| compound | system | method | remark | quadrupole coupling C_Q of ¹⁷O [MHz] |
|---|---|---|---|---|
| amorphous InGaZnO4 of low density (5.53 g/cm³) | O atom (bonded to 3 Ga; 2.46 Å from the defect) at an O vacancy (charge 0; the missing O was bonded to 2 Ga and 2 Zn; nearest metals Ga at 1.2 Å, Zn at 1.8 Å, Zn at 1.9 Å, Ga at 2.6 Å and Ga at 2.9 Å) | HSE06 on r2SCAN geometries | such values missed their lab check; a learned potential made the glass | 5.94 |